Computed values

Calculations on SrRuO3 [Cmcm] with r²SCAN yield a density of states within about 0.2 eV of the Fermi level of 0.487 states/eV per atom.